Simulation summary

tetragonal SrTiO$_3$, Mg-H pair (Mg$_\text{Ti}$–H$_\text{i}$), Cs-symmetric defect, net charge -1 by HSE06 at r2SCAN's lattice (remark: the perfect host has unstable modes in r2SCAN) -> bond length H-O (at the defect) 0.969 Å, distance H···O (to the nearest acceptor that the defect's H faces) 1.856 Å, mean distance from Mg to 4 O neighbours (for the defect's Mg) 2.011 Å
o-HfO$_2$ (Pca2$_1$), Ti-H pair (Ti$_\text{Hf}$–H$_\text{i}$), charge state 0, C1 symmetry by PBEsol at r2SCAN's lattice -> bond length H-O (at the defect) 0.988 Å, distance H···O (to the nearest acceptor that the defect's H faces) 2.049 Å
romarchite (SnO), K-H pair (K$_\text{Sn}$–H$_\text{i}$), charge state 0, C1 symmetry, close to Cs by HSE06 at r2SCAN's lattice (remark: the structure may be metastable in r2SCAN) -> bond length H-O (at the defect) 0.977 Å